Calculated properties

reaction Mo((CH3)3CN)(N(CH3)2)2* → Mo(N(CH3)2)2* + (CH3)3CN* on Mo(110)
functional: rev-vdW-DF2
remark: this method missed its lab check; the saddle has no imaginary mode on a rigid slab
ETS − EIS, with the adsorbed reactant as initial state: 0.72 eV

gas-phase dissociation HfF(NMe2)3 → HfF(NMe2)2 + NMe2
functional: r2SCAN-D4//ωB97X-D3(BJ)
remark: not checked against measurements
bond dissociation energy at 0 K: 3.83 eV

cubic Rh (space group Fm3̄m, #225), (3 3 1) facet, non-reconstructed, misoriented from the (111) plane
functional: PBEsol
remark: not checked against measurements
surface energy per unit area: 2.82 J m⁻²

clean (100)-oriented TiN surface, reaction MoOCl4 → MoOCl3* + Cl* at a full inhibitor layer of pyridine (bound by pyridine → C5H4N* + ½ H2; 4.5 per nm²), less one molecule per cell,, 1.78 nm² supercell, gas pressure 10 Pa
functional: transition-state theory on r2SCAN+rVV10
remark: not checked against measurements; no saddle was found; the product can fall back, so it assumes a further step that takes 1 s; the products lie above the transition state; with estimated vibrations
log10 of the net rate per site in s⁻¹ at 250 °C, for this reaction in the absence of competing ones: -3.1
log10 of the net rate per site in s⁻¹ at 400 °C, for this reaction in the absence of competing ones: -2.4
log10 of the net rate per site in s⁻¹ at 550 °C, for this reaction in the absence of competing ones: -2.0

Pca2₁ Hf₀.₅Zr₀.₅O₂ with an uncompensated oxygen-vacancy concentration of 3.12% of the O sublattice, film orientation (001), 0% biaxial strain, Hf₁₆Zr₁₆O₆₂ simulation cell, one quasi-random structure
functional: HSE06 on r2SCAN+rVV10 geometries
remark: not checked against measurements
calculated band gap (counting any defect levels): 2.36 eV

Ru at the Σ5 (210)[001] symmetric tilt grain boundary in fcc Ir, one solute atom per 0.83 nm²
functional: r²SCAN
remark: this method missed its lab check
segregation energy at the most stable site, relative to a substitutional site in bulk Ir (negative = favorable segregation): -0.01 eV

tetragonal Ca₅Pt₃ (space group I4/mcm, #140), cell and coordinates from the r²SCAN meta-GGA
functional: PBEsol + Boltzmann transport with a constant mean free path
remark: the same calculation in r2SCAN missed its lab check
1/(e·abs(mean RH)) at 295 K: 5.96 ×10²² cm⁻³
carrier Hall mobility normalised to a mean free path of 1 nm at 295 K: 0.309 cm² V⁻¹ s⁻¹

Ti5Si3 (space group P63/mcm), Ag migration by the vacancy mechanism, on Ti's site, paired with a vacancy of Ti
functional: optB86b-vdW on r2SCAN geometries
remark: not checked against measurements; activation energies built on it missed their lab check
migration barrier Em (∥ [001]): 2.69 eV
Em (3D), upper bound: 3.14 eV
maximum saddle-point energy of the dopant-moving jumps, with the lowest dopant–vacancy pair as zero: 1.32 eV